First-principles data

the breaking of the Ga-Sb bond in a cluster model of GaSb, Ga(OH)2(H2O)-SbH2, on reaction with HF in the aqueous phase (3 further explicit waters, etchant at 1 mol/L, a second alternative to the lowest path found, a path on which the metal first binds the new group) was studied in ωB97M-V/SMD//B3LYP-D4 (remark: this method missed its lab check; the metal has fewer neighbors than in many solids, so may react far more easily than its film; the metal may hold too few waters; ωB97M-V's barriers on metals are below measured ones), where its Gibbs energy of activation at 25 °C taken as the largest increase from the reactants or any preceding minimum equals 126.9 kJ/mol.
the aqueous cleavage of the Si-Si bond of Si(SiH3)2(OH)-SiH3 (a cluster model of silicon) by HO2⁻ (keeping its O-O bond) (3 further explicit waters, etchant at 1 mol/L, associative path) was studied in r2SCAN-D4/SMD//B3LYP-D4 (remark: this method missed its lab check), where its Gibbs energy of activation at 25 °C taken as the largest increase from the reactants or any preceding minimum equals 57.4 kJ/mol and its log10 of the pseudo-first-order Eyring rate constant per bond in s⁻¹ at 25 °C and 1 mol/L etchant equals 2.7.
Within LC-ωPBE-D3(BJ)/SMD//B3LYP-D4, neutral Ge–Si bond hydrolysis in GeHF2–SiH3 (SiGe cluster model) in water (pure water, 3 explicit water molecules added, associative alternative to the lowest pathway identified) (remark: this method missed its lab check; rough, as a constrained structure stands in for a saddle; ωB97M-V's barriers for Ge and SiGe are far above those from measured etch rates) is found to have a Gibbs energy of activation at 25 °C taken as the largest increase from the reactants or any preceding minimum of 185.4 kJ/mol.
Within LC-ωPBE-D3(BJ)/SMD//B3LYP-D4, the aqueous cleavage of the Zr-O bond of Zr(OH)3-OZr(OH)3 (a cluster model of ZrO2) by H2O2 (keeping its O-O bond) (3 further explicit waters, etchant at 1 mol/L, a path on which the metal first binds the new group) (remark: this method missed its lab check; the metal has fewer neighbors than in many solids, so may react far more easily than its film; the metal may hold too few waters; ωB97M-V's barriers on metals are below measured ones; forms with a further bridge, which can be much lower, were left out) is found to have a Gibbs energy of activation at 25 °C taken as the largest increase from the reactants or any preceding minimum of 61.1 kJ/mol and a log10 of the pseudo-first-order Eyring rate constant per bond in s⁻¹ at 25 °C and 1 mol/L etchant of 2.1.
the aqueous cleavage of the In-O bond of In(OH)2(H2O)-OIn(OH)2(H2O) (a cluster model of In2O3) by HF2⁻ with NH4⁺ (3 further explicit waters, etchant at 1 mol/L, its parts already together, a path on which the metal first binds the new group) was studied in ωB97M-V/SMD//B3LYP-D4 (remark: this method missed its lab check; rough, as its top isn't a saddle; the metal has fewer neighbors than in many solids, so may react far more easily than its film; the metal may hold too few waters; ωB97M-V's barriers on metals are below measured ones; forms with a further bridge, which can be much lower, were left out), where its Gibbs energy of activation at 25 °C taken as the largest increase from the reactants or any preceding minimum equals 47.7 kJ/mol and its log₁₀(k_TST/s⁻¹) per bond (25 °C, [preassociated etchant] = 1 M) equals 4.4.
Within r2SCAN-D4/SMD//B3LYP-D4, the aqueous oxidation of the Ge-H bond of GeH(GeH3)2-H (a cluster model of germanium) by H2O2 with HF (3 additional explicit water molecules, 1 M preassociated etchant, single-step oxidation) (remark: this method missed its lab check; B3LYP-D4 and ωB97M-V disagree, so the saddle may be misplaced; ωB97M-V's barriers for Ge and SiGe are far above those from measured etch rates) is found to have a Gibbs energy of activation at 25 °C taken as the largest increase from the reactants or any preceding minimum of 79.7 kJ/mol and a log₁₀(k_TST/s⁻¹) per bond (25 °C, [preassociated etchant] = 1 M) of -1.2.
the aqueous cleavage of the Si-O bond of Si(OH)2-O in the ring Si(OH)2O(SiH2O)2 (a cluster model of strained SiO2) by water (helped by H3PO4) (3 extra explicit H2O, [etchant] = 1 M, associative pathway) was studied in ωB97M-V/SMD//B3LYP-D4 (remark: this method missed its lab check), where its Gibbs energy of activation at 25 °C taken as the largest increase from the reactants or any preceding minimum equals 83.0 kJ/mol, its log10 of the pseudo-first-order Eyring rate constant per bond in s⁻¹ at 25 °C and 1 mol/L etchant equals -1.8 and its log10 k_Eyring (second order, per bond, k in L mol⁻¹ s⁻¹, dilute limit, 25 °C) equals -1.8.
Within PBE0-D3(BJ)/SMD//B3LYP-D4, the aqueous cleavage of the Si-N bond of SiF3-N(SiH3)2 (a cluster model of silicon nitride) by OH⁻ with N(CH3)4⁺ (3 further explicit waters, etchant at 1 mol/L, its parts already together, an alternative to the lowest path found, associative path) (remark: this method missed its lab check; rough, as a constrained structure stands in for a saddle; ωB97M-V's Si-N barriers are far below those from measured etch rates) is found to have a Gibbs energy of activation at 25 °C taken as the largest increase from the reactants or any preceding minimum of 78.6 kJ/mol.
Within ωB97M-V/SMD//B3LYP-D4, the aqueous cleavage of the Ge-H bond of GeH(GeH3)2-H (a cluster model of germanium) by F⁻ (no further explicit waters, etchant at 1 mol/L, direct path with no adduct) (remark: this method missed its lab check; rough, as its top isn't a saddle; with so few waters the separated reactants lie too high, so the etchant seems too reactive; ωB97M-V's barriers for Ge and SiGe are far above those from measured etch rates) is found to have a Gibbs energy of activation at 25 °C taken as the largest increase from the reactants or any preceding minimum of 113.2 kJ/mol, a log10 of the pseudo-first-order Eyring rate constant per bond in s⁻¹ at 25 °C and 1 mol/L etchant of -7.0 and a log10 k_Eyring (second order, per bond, k in L mol⁻¹ s⁻¹, dilute limit, 25 °C) of -7.0.
the aqueous cleavage of the Si-Ge bond of SiH2(GeH3)-GeH3 (a cluster model of SiGe) by acid hydrolysis with H3O⁺ (3 further explicit waters, etchant at 1 mol/L, direct path with no adduct) was studied in ωB97M-V/C-PCM//B3LYP-D4 (remark: this method missed its lab check; probably too high, as the hydronium must stay beside the bond; ωB97M-V's barriers for Ge and SiGe are far above those from measured etch rates), where its Gibbs energy of activation at 25 °C taken as the largest increase from the reactants or any preceding minimum equals 187.7 kJ/mol and its log10 of the pseudo-first-order Eyring rate constant per bond in s⁻¹ at 25 °C and 1 mol/L etchant equals -20.1.
the aqueous cleavage of the Si-Ge bond of Si(GeH3)(OH)2-GeH3 (a cluster model of SiGe) by water (helped by NH3) (3 further explicit waters, etchant at 1 mol/L, associative path) was studied in LC-ωPBE-D3(BJ)/SMD//B3LYP-D4 (remark: this method missed its lab check; ωB97M-V's barriers for Ge and SiGe are far above those from measured etch rates), where its Gibbs energy of activation at 25 °C taken as the largest increase from the reactants or any preceding minimum equals 58.4 kJ/mol and its log10 of the pseudo-first-order Eyring rate constant per bond in s⁻¹ at 25 °C and 1 mol/L etchant equals 2.6.
the aqueous cleavage of the B-O bond of B(OH)2-OPO(OH)2 (a cluster model of borophosphosilicate glass) by F⁻ (3 extra explicit H2O, [etchant] = 1 M, associative pathway) was studied in ωB97M-V/SMD//B3LYP-D4 (remark: this method missed its lab check), where its Gibbs energy of activation at 25 °C taken as the largest increase from the reactants or any preceding minimum equals 32.8 kJ/mol and its log10 of the pseudo-first-order Eyring rate constant per bond in s⁻¹ at 25 °C and 1 mol/L etchant equals 7.1.
Within ωB97M-V/C-PCM//B3LYP-D4, Si–N bond cleavage by aqueous H2F3⁻ in the silicon nitride cluster model Si(OH)3-NH2 (3 extra explicit H2O, [etchant] = 1 M, associative pathway) (remark: this method missed its lab check; ωB97M-V's Si-N barriers are far below those from measured etch rates) is found to have a Gibbs energy of activation at 25 °C taken as the largest increase from the reactants or any preceding minimum of 22.2 kJ/mol and a log10 of the pseudo-first-order Eyring rate constant per bond in s⁻¹ at 25 °C and 1 mol/L etchant of 8.9.
Within LC-ωPBE-D3(BJ)/SMD//B3LYP-D4, the reaction in water in which HF, acting with acetic acid, cleaves the Si–O bond of a Si(OSiH3)F2-OSiH3 cluster used to model SiO2 (associative route in 1 M pre-associated etchant with 3 extra explicit solvent waters) (remark: this method missed its lab check) is found to have a Gibbs energy of activation at 25 °C taken as the largest increase from the reactants or any preceding minimum of 41.3 kJ/mol and a log₁₀(k_TST/s⁻¹) per bond (25 °C, [preassociated etchant] = 1 M) of 5.6.
the aqueous cleavage of the Hf-O bond of Hf(OH)3-OTi(OH)3 (a cluster model of doped or mixed HfO2) by HF with H3O⁺ (3 additional explicit water molecules, 1 M preassociated etchant, incoming ligand binds to the metal first) was studied in ωB97M-V/SMD//B3LYP-D4 (remark: this method missed its lab check; rough, as its top isn't a saddle; the metal has fewer neighbors than in many solids, so may react far more easily than its film; the metal may hold too few waters; ωB97M-V's barriers on metals are below measured ones; forms with a further bridge, which can be much lower, were left out), where its Gibbs energy of activation at 25 °C taken as the largest increase from the reactants or any preceding minimum equals 74.3 kJ/mol and its log₁₀(k_TST/s⁻¹) per bond (25 °C, [preassociated etchant] = 1 M) equals -0.2.
Within ωB97M-V/C-PCM//B3LYP-D4, the aqueous cleavage of the Si-O bond of Si(CH(CH3)2)(OH)2-OSiH3 (a cluster model of a low-k film or a silane's monolayer) by HF2⁻ (3 extra explicit H2O, [etchant] = 1 M, associative pathway) (remark: this method missed its lab check) is found to have a Gibbs energy of activation at 25 °C taken as the largest increase from the reactants or any preceding minimum of 63.9 kJ/mol and a log10 of the pseudo-first-order Eyring rate constant per bond in s⁻¹ at 25 °C and 1 mol/L etchant of 1.6.